Computed values

r2SCAN+rVV10 gives Ba2CeInSe5 (Cmc21, orthorhombic) a spontaneous magnetization of 0.042 T. HSE06 gives TlPu3Br8 (R-3m) a theoretical bandgap of 0.00 eV.